Calculated properties

Formula, Space group, System, Functional, Remark, Result
Ni15O24Ti4, P-3m1, -, r²SCAN+U and HSE06, -, static dielectric constant 10.2
MgTlY, P-62m, -, r²SCAN+SOC, "The undoped crystal's own electrons and holes change the coefficient by 10 μV/K or more up to 10²⁰ per cm³ at 300 K, up to 10²⁰ at 600 K and up to 10²¹ at 900 K, and the second set's often at heavier doping and lower temperature too. Those values, of which some even have their sign reversed, hang on the overlap, and on giving electrons and holes the same relaxation time. r2SCAN can close a real gap. HSE06 gives these bands no gap", undoped conductivity over relaxation time (300 K) 28 ×10¹⁸ per Ω m s; undoped conductivity over relaxation time (600 K) 31 ×10¹⁸ per Ω m s; undoped conductivity over relaxation time (900 K) 36 ×10¹⁸ per Ω m s
disodium tellurate, Pbcn, -, r²SCAN, -, "rms displacement at 298 K (O, a) 0.104 Å; rms displacement at 298 K (O, b) 0.098 Å; rms displacement at 298 K (O, c) 0.090 Å"
sulvanite copper niobium sulfide, P-43m, -, r²SCAN, signs depend on the cell's orientation, piezoelectric strain coefficient (d14) -4.9 pC/N
verneite (Al2Ca3F14Na2), -, -, r²SCAN, signs depend on the cell's orientation, Pockels coefficient (r41) 0.30 pm/V
O2S2SnSr2, C2/m, T = 600 K, r²SCAN, -, lattice thermal conductivity (a) 1.8 W/(m K); lattice thermal conductivity (b) 2.2 W/(m K); lattice thermal conductivity (c) 1.7 W/(m K)
rubidium orthoarsenate, Pnma, -, r²SCAN, -, "rms displacement at 298 K (O, a) 0.151 Å; rms displacement at 298 K (O, b) 0.154 Å; rms displacement at 298 K (O, c) 0.162 Å"
BaMnP2S8, P-3, -, r²SCAN, -, "rms displacement at 298 K (Ba, c) 0.120 Å; rms displacement at 298 K (Ba, perpendicular to c) 0.122 Å; rms displacement at 298 K (Mn, c) 0.092 Å; rms displacement at 298 K (Mn, perpendicular to c) 0.080 Å; rms displacement at 298 K (P, c) 0.098 Å; rms displacement at 298 K (P, perpendicular to c) 0.082 Å"
lithium indium molybdate, C2/c, T = 600 K, r²SCAN, -, lattice thermal conductivity within one 100 nm grain (a) 1.9 W/(m K); lattice thermal conductivity within one 100 nm grain (b) 1.8 W/(m K); lattice thermal conductivity within one 100 nm grain (c) 2.4 W/(m K)
BaF22Ru2Xe5, Fmmm, -, HSE06, -, electronic permittivity 2.39; refractive index 1.55; birefringence 0.120; reflectance below the gap 0.046; electronic polarisability 43.1 Å³ per formula unit
Na2C2O4N8·3H2O, C2, -, r²SCAN, -, largest Pockels coefficient 3.05 pm/V; largest n3r 16.7 pm/V; largest n3r over the permittivity along the field 2.94 pm/V
CuGd3GeS7, P63, -, r²SCAN, without LO-TO splitting, highest zone-center phonon 428 cm-1
FeGeMnTa, F-43m, -, r²SCAN, -, mean phonon frequency (Ta) 156 cm-1; mean phonon frequency (Mn) 271 cm-1; mean phonon frequency (Fe) 250 cm-1; mean phonon frequency (Ge) 200 cm-1
B1 lead(II) telluride, -, -, HSE06+SOC, -, undoped conductivity over relaxation time (300 K) 0.046 ×10¹⁸ per Ω m s; undoped conductivity over relaxation time (600 K) 0.91 ×10¹⁸ per Ω m s; undoped conductivity over relaxation time (900 K) 3.6 ×10¹⁸ per Ω m s
ordered Hf0.5Zr0.5S2, C2/m, -, r²SCAN and r²SCAN+rVV10, -, highest polar longitudinal frequency 342 cm-1
LiBrO4·3H2O, P63mc, -, r²SCAN and r²SCAN+rVV10, signs depend on the cell's orientation, Pockels coefficient (r33) -1.85 pm/V; Pockels coefficient (r13) 1.36 pm/V; Pockels coefficient (r51) 1.06 pm/V
PtRb2Te2, Immm, p-type conduction, r²SCAN+SOC, "The undoped crystal's own electrons and holes change the coefficient by 10 μV/K or more up to 10¹⁹ per cm³ at 900 K, and the second set's often at heavier doping and lower temperature too. Those values hang on the gap, and on giving electrons and holes the same relaxation time. r2SCAN usually makes a gap too narrow. HSE06 gives these bands a gap of 1.57 eV", highest power factor over relaxation time (300 K) 30 ×10¹⁰ W/(m K² s); highest power factor over relaxation time (600 K) 51 ×10¹⁰ W/(m K² s); highest power factor over relaxation time (900 K) 62 ×10¹⁰ W/(m K² s)
silver metagermanate, P212121, T = 300 K, r²SCAN, -, frequency below which heat is carried in 100 nm grains (50%) 40 cm-1; frequency below which heat is carried in 100 nm grains (90%) 207 cm-1
3R-MoTe2, R3m, -, HSE06+SOC, -, undoped Seebeck coefficient with scattering by density of states (600 K) -362 μV/K; undoped Seebeck coefficient with scattering by density of states (900 K) -134 μV/K
As3SSc4, Cmmm, -, r²SCAN, -, vibrational free energy (50 K) 36 meV/atom; vibrational free energy (100 K) 34 meV/atom; vibrational free energy (200 K) 19 meV/atom; vibrational free energy (298 K) -5 meV/atom; vibrational free energy (600 K) -124 meV/atom; vibrational free energy (1000 K) -340 meV/atom
Ag2S6Sc2Zr, P-31m, -, r²SCAN, -, mean phonon frequency (Ag) 57 cm-1; mean phonon frequency (Sc) 211 cm-1; mean phonon frequency (Zr) 151 cm-1; mean phonon frequency (S) 237 cm-1
manganese bromide, P-3m1, -, r²SCAN+U+rVV10, -, mean on site force constant (Mn) 77 N/m; mean on site force constant (Br) 66 N/m
SrCa2(TeO3)3, P21, -, r²SCAN, -, highest polar longitudinal frequency 802 cm-1
ZrVO4, P2/c, -, r²SCAN+U, -, vibrational free energy (50 K) 74 meV/atom; vibrational free energy (100 K) 73 meV/atom; vibrational free energy (200 K) 67 meV/atom; vibrational free energy (298 K) 54 meV/atom; vibrational free energy (600 K) -20 meV/atom; vibrational free energy (1000 K) -173 meV/atom